First-principles data

CuS2O7 in C2/c
functional: r²SCAN+U+rVV10
average volume per atom: 12.4 Å3/atom

Ca2As2O7 in Fd-3m
functional: r2SCAN meta-GGA
average volume per atom: 10.8 Å3/atom

monoclinic BaAg(SO4)2 in C2/m
functional: r2SCAN meta-GGA
average volume per atom: 15.1 Å3/atom

rhombohedral Ba3Sb2Te6 in R-3c
functional: r2SCAN meta-GGA
average volume per atom: 42.5 Å3/atom

cubic Np4Tc7Ge6 in Im-3m
functional: r2SCAN meta-GGA
average volume per atom: 17.1 Å3/atom

orthorhombic Zr12Si8SeS3 in Pmm2
functional: r2SCAN meta-GGA
average volume per atom: 17.9 Å3/atom

CsHf6Te2Se2 in P-4m2
functional: r²SCAN+rVV10
average volume per atom: 27.8 Å3/atom

orthorhombic Dy(CN2)F in Cmcm
functional: r2SCAN meta-GGA
average volume per atom: 11.7 Å3/atom

orthorhombic K2ZnS2 in Ibam
functional: HSE06 hybrid DFT
average volume per atom: 26.6 Å3/atom

orthorhombic Ba5Ta8Te9 in Cmmm
functional: r2SCAN meta-GGA
average volume per atom: 31.3 Å3/atom

tetragonal Ba2HgSe2 in P4/nmm
functional: r²SCAN+rVV10
average volume per atom: 33.8 Å3/atom

triclinic Sm4Cd2PdPtO12 in P-1
functional: HSEsol
average volume per atom: 12.5 Å3/atom

Hf7AsO16 in P1
functional: r2SCAN meta-GGA
average volume per atom: 11.5 Å3/atom

tetragonal Pb2CrO4 in P42/mbc
functional: r2SCAN meta-GGA
average volume per atom: 15.5 Å3/atom

triclinic Sr8Ca8Y7Ru8O45(BO3) in P1
functional: r2SCAN meta-GGA
average volume per atom: 13.2 Å3/atom

Ag2VO4 in R-3m
functional: r2SCAN meta-GGA
average volume per atom: 12.8 Å3/atom